Computed values

rhombohedral Mg3SeTe4Zn2 (R3m) by GGA-PBEsol -> formation energy from the elements -0.66 eV atom⁻¹
rhombohedral Ge5SSe3Te (R3m) by DFT-LDA -> calculated min. direct gap 0.561 eV
Pb3ZnSTe2Se (Pm), +2.4% uniaxial strain along [001] by HSE -> calculated min. direct gap 1.296 eV, strain energy 1.399 meV atom⁻¹, tension-positive uniaxial stress 0.580 GPa
SrMg3SnN4 (Cm), +0.75% biaxial strain in the (001) plane by r²SCAN+rVV10 -> strain energy 0.853 meV atom⁻¹, mean biaxial stress (tension positive) 1.274 GPa
HfW3 (P4/mmm), on the lattice of HfNb3 by r²SCAN -> electronic density of states near the Fermi level (within about 0.2 eV) 0.967 states/eV per atom, avg. Fermi velocity vF 4.929 10⁵ m/s, Drude ħω_p (rms average over x, y and z) 6.448 eV, ωp (basal plane) 6.468 eV, ωp ∥ c 6.409 eV, ⟨ρλ⟩ (orientational average) 7.122 10⁻¹⁶ Ω m²
SrCaAuGa (R3m) by SevenNet-l3i5 (machine-learned potential) -> mean atomic volume 34.5 Å^3/atom
rhombohedral BePb3S2Te2 (R3m) by SCAN -> calculated min. direct gap 0.895 eV
Pd2NiSn (Fm-3m) by r²SCAN -> mean atomic volume 15.0 Å^3/atom
monoclinic CrNb6 (C2/m), uniaxial [100] strain of +0.5% by SevenNet-l3i5 (machine-learned potential) (remark: without LO-TO splitting) -> highest-frequency Γ mode without LO–TO splitting 230 cm⁻¹
monoclinic B2Ba2MgS6 (C2/m) by WC -> calculated bandgap 1.53 eV
monoclinic C2FeN2SSe (Cm) by rVV10 (remark: not the ground state) -> magnetization M 0.57 Bohr magnetons per atom
monoclinic N2OTiZr (C2/m) by r²SCAN (remark: doubtful: the cell and its end members may not have kept one structure) -> Ti2N2O–Zr2N2O mixing energy (C2/m endmembers as reference) -39.81 meV atom⁻¹